Simulation summary

* Br at the Σ9 (114)[1-10] symmetric tilt grain boundary in bcc Mo, one solute atom per 0.84 nm²: r2SCAN (remark: not checked against measurements) ΔE_seg,FS from substitutional bulk Mo, solute in as-cleaved position, negative if bound -5.77 eV
* Hf at the coincidence interface of Mo(110) with β-Si3N4(0001), one solute atom per 1.05 nm², matched at 15:2 surface cells, rotated by 19.5°, Si3N4 strained by 3.6% and 1.5%: r2SCAN (remark: not checked against measurements; an idealized interface, with no sites tried inside the Si3N4; the fracture surfaces are metastable; the parted face has a broken bond, near which the guest sits; includes a transfer of charge that parted faces wouldn't have) solute free-surface segregation energy, Si3N4 fracture surface vs bulk Mo substitutional site (negative if favourable) -3.07 eV